formula & system & functional & remark & result \\
\hline
a-InGaZnO (In:Ga:Zn = 1:4:1) & O atom (neighbours Ga at 1.89 Å (which has 4 O), Ga at 1.98 Å (4 O), Ga at 1.98 Å (4 O), In at 2.57 Å (5 O); 2.51 Å from the defect) at an O vacancy (charge +2; the missing O was bonded to 2 In and 1 Ga; nearest metals Ga at 2.2 Å, In at 2.5 Å, In at 2.6 Å, Ga at 3.1 Å and In at 3.4 Å), smeared by 1 eV, energy axis anchored to the peak position measured for ZnO & r2SCAN with half a core hole & such values missed their lab check; a learned potential made the glass & O K-edge absorption onset at a cross section of 0.25 Mb 532.77 eV; centroid energy of the O K-edge absorption spectrum between 528 and 548 eV 538.74 eV; X-ray absorption peak energy E_p (O K edge, 1st of 2 peaks) 536.0 eV; O K-edge NEXAFS peak energy (2nd peak out of 2) 538.3 eV \\
amorphous InGaZnO4 (cooled at 3 K/ps) & O atom (neighbours Ga at 1.85 Å (which has 4 O), Zn at 1.90 Å (4 O), Zn at 2.07 Å (5 O)), defect-free, quenched sample 5, 1 eV broadening, energy scale calibrated to ZnO's measured peak & LAK with a full core hole on r2SCAN geometries & such values missed their lab check; a learned potential made the glass & O K-edge absorption onset at a cross section of 0.25 Mb 532.02 eV; centroid energy of the O K-edge absorption spectrum between 528 and 548 eV 538.46 eV; X-ray absorption peak energy E_p (O K edge, 1st of 3 peaks) 534.7 eV; O K-edge NEXAFS peak energy (2nd peak out of 3) 540.2 eV; oxygen K-edge NEXAFS peak position (3rd peak out of 3) 545.7 eV \\
a-InGaZnO (In:Ga:Zn = 3:2:1) & O atom (neighbours In at 2.23 Å (which has 5 O), In at 2.24 Å (6 O), In at 2.28 Å (6 O), In at 2.33 Å (5 O)), non-defective cell, melt-quench realization 1, spectrum broadened by 1 eV, photon energies calibrated using the experimental ZnO peak & r2SCAN with half a core hole & such values missed their lab check; a learned potential made the glass & O K-edge absorption onset at a cross section of 0.25 Mb 530.78 eV; centroid energy of the O K-edge absorption spectrum between 528 and 548 eV 537.84 eV; X-ray absorption peak energy E_p (O K edge, 1st of 3 peaks) 532.8 eV; O K-edge NEXAFS peak energy (2nd peak out of 3) 537.5 eV; oxygen K-edge NEXAFS peak position (3rd peak out of 3) 544.0 eV \\
amorphous In-Ga mixed oxide with a molar In-to-Ga ratio of 1:5 & O atom (neighbours Ga at 1.86 Å (which has 4 O), Ga at 1.93 Å (4 O), Ga at 1.94 Å (4 O); 2.1 Å from the defect) at an O vacancy (charge +2; the missing O was bonded to 3 Ga; nearest metals Ga at 2.0 Å, Ga at 2.2 Å, Ga at 2.3 Å, Ga at 3.2 Å and Ga at 3.9 Å), smeared by 1 eV, energy axis anchored to the peak position measured for ZnO & LAK with a full core hole on r2SCAN geometries & such values missed their lab check; a learned potential made the glass & O K-edge absorption onset at a cross section of 0.25 Mb 532.64 eV; centroid energy of the O K-edge absorption spectrum between 528 and 548 eV 538.61 eV; X-ray absorption peak energy E_p (O K edge, 1st of 3 peaks) 534.2 eV; O K-edge NEXAFS peak energy (2nd peak out of 3) 536.7 eV; oxygen K-edge NEXAFS peak position (3rd peak out of 3) 545.9 eV \\
amorphous In-Ga-Zn oxide (In:Ga:Zn = 2:3:1) & O atom (neighbours Ga at 1.87 Å (which has 4 O), In at 2.15 Å (5 O), In at 2.18 Å (6 O); 2.6 Å from the defect) at an O vacancy (charge +2; the missing O was bonded to 1 In and 2 Ga; nearest metals Ga at 2.2 Å, In at 2.3 Å, Ga at 2.4 Å, Ga at 3.4 Å and Zn at 3.5 Å), 1 eV broadening, energy scale calibrated to ZnO's measured peak & r2SCAN with a full core hole & such values missed their lab check; a learned potential made the glass & O K-edge absorption onset at a cross section of 0.25 Mb 531.52 eV; centroid energy of the O K-edge absorption spectrum between 528 and 548 eV 538.32 eV; X-ray absorption peak energy E_p (O K edge, 1st of 2 peaks) 532.7 eV; O K-edge NEXAFS peak energy (2nd peak out of 2) 537.8 eV \\
amorphous In-Ga mixed oxide with a molar In-to-Ga ratio of 1:2 & O atom (neighbours Ga at 1.83 Å (which has 4 O), Ga at 1.85 Å (4 O), In at 2.53 Å (6 O); 2.79 Å from the defect) at an O vacancy (charge +2; the missing O was bonded to 1 In and 3 Ga; nearest metals Ga at 1.8 Å, Ga at 2.3 Å, In at 2.8 Å, Ga at 3.2 Å and Ga at 3.5 Å), smeared by 1 eV, energy axis anchored to the peak position measured for ZnO & r2SCAN with half a core hole & such values missed their lab check; a learned potential made the glass & O K-edge absorption onset at a cross section of 0.25 Mb 531.97 eV; centroid energy of the O K-edge absorption spectrum between 528 and 548 eV 538.71 eV; X-ray absorption peak energy E_p (O K edge, 1st of 3 peaks) 533.7 eV; O K-edge NEXAFS peak energy (2nd peak out of 3) 536.6 eV; oxygen K-edge NEXAFS peak position (3rd peak out of 3) 539.6 eV \\
a-InGaZnO (In:Ga:Zn = 2:1:1) & O atom (neighbours Zn at 1.87 Å (which has 4 O), Ga at 1.95 Å (5 O), Zn at 2.07 Å (4 O), In at 2.28 Å (5 O); 2.17 Å from the defect) at an O vacancy (charge +2; the missing O was bonded to 1 In, 1 Ga and 2 Zn; nearest metals Zn at 1.9 Å, Ga at 2.0 Å, In at 2.0 Å, Zn at 2.7 Å and Zn at 3.7 Å), smeared by 1 eV, energy axis anchored to the peak position measured for ZnO & r2SCAN with a full core hole & such values missed their lab check; a learned potential made the glass; includes a lasting rearrangement of the glass & O K-edge absorption onset at a cross section of 0.25 Mb 531.84 eV; centroid energy of the O K-edge absorption spectrum between 528 and 548 eV 538.72 eV; X-ray absorption peak energy E_p (O K edge, 1st of 2 peaks) 534.7 eV; O K-edge NEXAFS peak energy (2nd peak out of 2) 545.1 eV \\
amorphous Ga-Zn mixed oxide with a molar Ga-to-Zn ratio of 5:1 & O atom (neighbours Ga at 1.83 Å (which has 4 O), Ga at 1.85 Å (4 O), Zn at 2.04 Å (4 O)), non-defective cell, melt-quench realization 2, spectrum broadened by 1 eV, photon energies calibrated using the experimental ZnO peak & r2SCAN with half a core hole & such values missed their lab check; a learned potential made the glass & O K-edge absorption onset at a cross section of 0.25 Mb 532.57 eV; centroid energy of the O K-edge absorption spectrum between 528 and 548 eV 539.26 eV; X-ray absorption peak energy E_p (O K edge, 1st of 3 peaks) 535.4 eV; O K-edge NEXAFS peak energy (2nd peak out of 3) 540.7 eV; oxygen K-edge NEXAFS peak position (3rd peak out of 3) 544.3 eV \\
a-InGaZnO (In:Ga:Zn = 4:2:3) & O atom (neighbours Ga at 1.80 Å (which has 4 O), Zn at 2.02 Å (5 O), In at 2.05 Å (5 O)), non-defective cell, melt-quench realization 5, spectrum broadened by 1 eV, photon energies calibrated using the experimental ZnO peak & r2SCAN with half a core hole & such values missed their lab check; a learned potential made the glass & O K-edge absorption onset at a cross section of 0.25 Mb 531.37 eV; centroid energy of the O K-edge absorption spectrum between 528 and 548 eV 539.25 eV; X-ray absorption peak energy E_p (O K edge, 1st of 5 peaks) 532.8 eV; O K-edge NEXAFS peak energy (2nd peak out of 5) 535.9 eV; oxygen K-edge NEXAFS peak position (3rd peak out of 5) 537.7 eV; O K-edge XAS peak position (4th of 5 peaks) 540.7 eV \\
amorphous Ga-Zn mixed oxide with a molar Ga-to-Zn ratio of 1:5 & O atom (neighbours Ga at 1.81 Å (which has 4 O), Zn at 1.99 Å (4 O), Zn at 2.00 Å (4 O), Zn at 2.20 Å (5 O)), non-defective cell, melt-quench realization 1, spectrum broadened by 1 eV, photon energies calibrated using the experimental ZnO peak & LAK with a full core hole on r2SCAN geometries & such values missed their lab check; a learned potential made the glass & O K-edge absorption onset at a cross section of 0.25 Mb 532.35 eV; centroid energy of the O K-edge absorption spectrum between 528 and 548 eV 538.58 eV; X-ray absorption peak energy E_p (O K edge, 1st of 2 peaks) 535.5 eV; O K-edge NEXAFS peak energy (2nd peak out of 2) 543.5 eV \\
amorphous Ga-Zn mixed oxide with a molar Ga-to-Zn ratio of 1:2 & O atom (neighbours Ga at 1.84 Å (which has 5 O), Ga at 1.93 Å (6 O), Zn at 2.05 Å (4 O), Zn at 2.11 Å (4 O)), non-defective cell, melt-quench realization 5, spectrum broadened by 1 eV, photon energies calibrated using the experimental ZnO peak & r2SCAN with half a core hole & such values missed their lab check; a learned potential made the glass & O K-edge absorption onset at a cross section of 0.25 Mb 532.50 eV; centroid energy of the O K-edge absorption spectrum between 528 and 548 eV 539.67 eV; X-ray absorption peak energy E_p (O K edge, 1st of 4 peaks) 534.9 eV; O K-edge NEXAFS peak energy (2nd peak out of 4) 539.6 eV; oxygen K-edge NEXAFS peak position (3rd peak out of 4) 542.2 eV; O K-edge XAS peak position (4th of 4 peaks) 545.9 eV \\
amorphous In-Zn mixed oxide with a molar In-to-Zn ratio of 5:1 & O atom (neighbours In at 2.10 Å (which has 5 O), In at 2.14 Å (5 O), In at 2.20 Å (5 O), In at 2.55 Å (7 O)), non-defective cell, melt-quench realization 3, spectrum broadened by 1 eV, photon energies calibrated using the experimental ZnO peak & LAK with a full core hole on r2SCAN geometries & such values missed their lab check; a learned potential made the glass & O K-edge absorption onset at a cross section of 0.25 Mb 531.55 eV; centroid energy of the O K-edge absorption spectrum between 528 and 548 eV 537.84 eV; X-ray absorption peak energy E_p (O K edge, 1st of 2 peaks) 533.1 eV; O K-edge NEXAFS peak energy (2nd peak out of 2) 537.7 eV \\
amorphous In-Ga mixed oxide with a molar In-to-Ga ratio of 3:1 & O atom (of a hydroxyl; neighbours In at 2.13 Å (which has 6 O), Ga at 2.20 Å (5 O), In at 2.25 Å (6 O); H at 0.974 Å; 0.97 Å from the defect) at interstitial H (charge +1; as a hydroxyl; nearest metals Ga at 2.2 Å, In at 2.6 Å, In at 2.6 Å, In at 2.7 Å and In at 2.7 Å), smeared by 1 eV, energy axis anchored to the peak position measured for ZnO & r2SCAN with half a core hole & such values missed their lab check; a learned potential made the glass & O K-edge absorption onset at a cross section of 0.25 Mb 533.42 eV; centroid energy of the O K-edge absorption spectrum between 528 and 548 eV 540.37 eV; X-ray absorption peak energy E_p (O K edge, 1st of 5 peaks) 535.5 eV; O K-edge NEXAFS peak energy (2nd peak out of 5) 537.9 eV; oxygen K-edge NEXAFS peak position (3rd peak out of 5) 539.8 eV; O K-edge XAS peak position (4th of 5 peaks) 541.9 eV \\
amorphous In-Zn mixed oxide with a molar In-to-Zn ratio of 2:1 & O atom (neighbours Zn at 2.16 Å (which has 4 O), In at 2.26 Å (6 O), In at 2.32 Å (6 O), In at 2.32 Å (6 O)), non-defective cell, melt-quench realization 6, spectrum broadened by 1 eV, photon energies calibrated using the experimental ZnO peak & r2SCAN with half a core hole & such values missed their lab check; a learned potential made the glass & O K-edge absorption onset at a cross section of 0.25 Mb 530.89 eV; centroid energy of the O K-edge absorption spectrum between 528 and 548 eV 537.81 eV; X-ray absorption peak energy E_p (O K edge, 1st of 3 peaks) 533.3 eV; O K-edge NEXAFS peak energy (2nd peak out of 3) 537.1 eV; oxygen K-edge NEXAFS peak position (3rd peak out of 3) 545.1 eV \\
a-InGaZnO (In:Ga:Zn = 5:1:6) & O atom (of a hydroxyl; neighbours Zn at 2.05 Å (which has 4 O), In at 2.18 Å (6 O), In at 2.22 Å (5 O); H at 1.020 Å; 1.02 Å from the defect) at interstitial H (charge +1; as a hydroxyl; nearest metals Zn at 2.2 Å, In at 2.5 Å, Zn at 2.5 Å, In at 2.5 Å and In at 2.6 Å), smeared by 1 eV, energy axis anchored to the peak position measured for ZnO & LAK with a full core hole on r2SCAN geometries & such values missed their lab check; a learned potential made the glass & O K-edge absorption onset at a cross section of 0.25 Mb 533.21 eV; centroid energy of the O K-edge absorption spectrum between 528 and 548 eV 539.71 eV; X-ray absorption peak energy E_p (O K edge, 1st of 2 peaks) 534.5 eV; O K-edge NEXAFS peak energy (2nd peak out of 2) 539.5 eV \\
amorphous In-Ga oxide (In:Ga = 2:1) & O atom (neighbours Ga at 1.86 Å (which has 4 O), Ga at 1.92 Å (4 O), Ga at 1.95 Å (5 O)), defect-free, quenched sample 1, 1 eV broadening, energy scale calibrated to ZnO's measured peak & LAK with a full core hole on r2SCAN geometries & such values missed their lab check; a learned potential made the glass & O K-edge absorption onset at a cross section of 0.25 Mb 532.91 eV; centroid energy of the O K-edge absorption spectrum between 528 and 548 eV 538.60 eV; O K-edge absorption peak energy (single peak) 535.3 eV \\